Computed values

Formula	Space group	System	Functional	Photon energy at which the absorption coefficient reaches 10 μm⁻¹ [eV]	Reflectance R at λ = 589 nm [%]	Refractive index at 589 nm	Extinction coefficient κ (λ = 589 nm)	Refractive index at 193 nm	Extinction coefficient κ (λ = 193 nm)
CsCaSbCl6	P312	-	DD-r2SCANH	5.994	6.461	1.682	0.000	1.803	2.005
SrCu2SiS4	I-42m	-	HSE06	3.576	19.23	2.562	0.000	2.595	1.015
Bi2Se3	P21/m	-	r2SCAN	1.789	45.60	4.975	0.938	0.914	1.309
InO	P41212	-	DD-RSH-CAM	4.471	10.59	1.965	0.000	1.771	0.983
PbGe3Te4	R3m	-	BEEF-vdW	1.150	55.68	5.333	2.833	0.790	1.353
BaZrPbO5	C2/c	-	HLE17	2.360	18.81	2.521	0.152	1.320	0.752
Cd2GeO4	I4/mmm	-	LDA	2.563	19.07	2.519	0.261	2.325	0.898
La3Cu3Sb4	I-43d	+1.5% biaxial strain in the (110) plane, other dimensions held	r2SCAN	1.280	50.27	4.376	2.509	1.225	2.117
LaAlSe2	Cm	under an applied pressure of 6 GPa	evGW0@r2SCAN	2.299	35.15	3.892	0.270	2.821	2.127
ordered Si0.5Ge0.5	P-4m2	+1.5% biaxial strain in (100), no Poisson relaxation	PBEsol	1.717	47.84	5.055	1.450	0.687	2.505
ordered Mg0.8Zn0.2S	R-3m	same cell size and shape as Mg4ZnSe5	PBEsol	3.056	24.04	2.924	0.017	2.251	1.705
Ca2Si3O8	C2/m	-	TM	6.004	8.809	1.844	0.000	2.159	0.192
Rb2PbCd2Se4	C2/m	under an applied pressure of 4 GPa	M05	4.016	18.07	2.479	0.000	2.289	1.893
ZnTiO3	Pnma	-	evGW@r2SCAN	4.810	15.77	2.318	0.000	2.290	1.707
La2PbI2	R-3m	+1% equibiaxial strain in (001)	HSE06+D3	1.133	24.40	2.425	1.048	1.666	1.895
Ge2O3H2	R-3	-	HSE06+D3	6.931	5.269	1.596	0.000	1.900	0.000